Simulation summary

- TaReSi4 (space group C2/m), (110) face, 9.0 Å thick: PET-OMAD-S (machine-learned potential) γ_surf 1.9 J/m²
- Te2Se (space group C2), (100) face, 18.0 Å thick: PET-OMat-S (machine-learned potential) γ_surf 0.1 J/m²